When the reaction Hf(MeCp)2Me(OMe) → Hf(MeCp)2(OMe)* + Me* (Hf(MeCp)2Me(OMe) = methoxo(methyl)bis(methylcyclopentadienyl)hafnium) on F-terminated amorphous HfO2 (6.7 F nm⁻²) (1.19 nm² cell) is calculated with ωB97M-V//r2SCAN+rVV10 (remark: not checked against measurements; one patch of a glass that a learned potential made; the slab has a lower form), the adsorbed-product state energy with respect to the isolated reactants (with annealing of the surface) is -1.62 eV.

When the reaction [C6H5N]H* + Zr(NMe2)4 → [C6H5N]Zr(NMe2)3* + HNMe2 (Zr(NMe2)4 = tetrakis(dimethylamido)zirconium) at a full inhibitor layer of aniline (bound by aniline → C6H6N* + ½ H2; 2.7 per nm²) on bare W(110) slab (1.48 nm² cell) is calculated with optB88-vdW//r2SCAN+rVV10 (remark: not checked against measurements), the transition-state energy referenced to the reactants at infinite separation is -0.13 eV, the reaction barrier from the adsorbed state is 1.04 eV, the final-state energy with products adsorbed, relative to reactants at infinite separation is -1.12 eV and the overall reaction energy, separated reactants to separated products is -0.66 eV.

We ran transition-state theory on rev-vdW-DF2//r2SCAN+rVV10 on the reaction Hf(NMe2)4 → Hf(NMe2)3* + NMe2* (Hf(NMe2)4 = tetrakis(dimethylamido)hafnium) at a full inhibitor layer of aniline (bound by aniline → C6H6N* + ½ H2; 3.9 per nm²) on bare Cu(100) slab (1.01 nm² cell, gas at 10 Pa) (remark: not checked against measurements; a higher saddle may lie on the way; a lower path may exist; an unconfirmed saddle; the inhibitors move aside, over an unknown barrier; the product can fall back, so it assumes a further step that takes 1 s; with estimated vibrations) and found that its base-10 logarithm of the per-site net rate in s⁻¹ at 150 °C, assuming no competing reactions is -34.4, its base-10 logarithm of the per-site net rate in s⁻¹ at 250 °C, assuming no competing reactions is -30.1 and its base-10 logarithm of the per-site net rate in s⁻¹ at 350 °C, assuming no competing reactions is -28.2.

We ran r2SCAN+rVV10 on the reaction MoOCl4 → MoOCl3* + Cl* (opening one of the surface's Si-O bonds) on (101)-oriented α-cristobalite SiO2 capped with 4.9 Cl atoms per nm² of surface (1.63 nm² cell) and found that its Mo–O separation at the saddle point for the bond that forms is 2.81 Å, its Cl–Si separation at the saddle point for the bond that forms is 2.18 Å, its Mo–Cl separation at the saddle point for the bond that breaks is 3.76 Å, its O–Si separation at the saddle point for the bond that breaks is 1.81 Å and its lower bound on the imaginary frequency of the transition state is 70 cm^-1.

We ran transition-state theory on rev-vdW-DF2//r2SCAN+rVV10 on the reaction Ru(acac)2(CO)2 → Ru(acac)2(CO)* + CO* (Ru(acac)2(CO)2 = bis(acetylacetonato)dicarbonylruthenium) at a full inhibitor layer of acetylacetone (enol) (bound by Hacac → C5H7O2* + ½ H2; 2.5 per nm²) on bare Ru(0001) slab (1.57 nm² cell, gas at 10 Pa) (remark: not checked against measurements; a higher saddle may lie on the way; from a constrained structure, not a true saddle; with estimated vibrations) and found that its Arrhenius activation energy referenced to the adsorbed state at 250 °C is 1.40 eV, its log10 of the rate constant from the adsorbed state in s⁻¹ at 250 °C is -0.4 and its log10(r_fwd / s⁻¹) per site at 250 °C, reverse reaction neglected is -9.4.

When tricarbonyl(trimethylenemethane)ruthenium adsorbed on a full inhibitor layer of iodoethane (bound by EtI → C2H5* + I*; 1.7 per nm²), less one molecule per cell, on clean TiN(100) surface (1.78 nm² cell, gas at 10 Pa) is calculated with transition-state theory on optB88-vdW//r2SCAN+rVV10 (remark: not checked against measurements; a better pose may have been missed; its electronic state is in doubt; with estimated vibrations), the log10(θ) at adsorption-desorption equilibrium for the intact molecule, 250 °C, reactions ignored is -4.0.

When the reaction O-H* + Ru(EtCp)2 → O-Ru(EtCp)* + EtCpH (Ru(EtCp)2 = bis(ethylcyclopentadienyl)ruthenium) at a full inhibitor layer of bis(dimethylamino)dimethylsilane (bound by SiMe2(NMe2)2 + H* → SiC4H12N* + C2H7N; 1.9 per nm²) on amorphous-like RuO2 layer on Ru(0001) with 3.8 surface OH per nm² (modelling Ru's native oxide) (1.57 nm² cell) is calculated with optB88-vdW//r2SCAN+rVV10 (remark: not checked against measurements; a spectator ligand has slipped on or left its metal; its electronic state is in doubt; one patch of a glass that a learned potential made), the transition-state energy referenced to the reactants at infinite separation is 1.55 eV, the reaction barrier from the adsorbed state is 2.56 eV, the change in transition-state energy due to the inhibitor (inhibited − uninhibited, most favorable site on each) is 1.46 eV and the final-state energy with products adsorbed, relative to reactants at infinite separation is 1.64 eV.

We ran transition-state theory on r2SCAN+rVV10 on MoCl5 adsorbed on a full inhibitor layer of acetic acid (bound by AcOH + OH* → C2H3O2* + H2O; 4.1 per nm²), less one molecule per cell, on amorphous MoO3 with 4.1 × 10¹⁴ OH/cm² (model of Mo native oxide) (1.46 nm² cell) (remark: not checked against measurements; a structure isn't fully relaxed; one patch of a glass that a learned potential made; the reference layer relaxed to a lower form; with estimated vibrations) and found that its kB T² d ln k_des/dT for molecular desorption at 400 °C is 0.83 eV, its log10 of the prefactor of molecular desorption in s⁻¹ at 400 °C is 17.4, its log10 k_des (k_des in s⁻¹) for desorption of the intact molecule at 250 °C is 9.3, its log10 k_des (k_des in s⁻¹) for desorption of the intact molecule at 400 °C is 11.1 and its log10 k_des (k_des in s⁻¹) for desorption of the intact molecule at 550 °C is 12.3.